{"formula": "TiSnO4", "sg": "Cmm2", "xc": "r2SCAN, of the electrons alone, at long wavelengths", "refractive index n": 2.250, "optical anisotropy Δn": 0.222}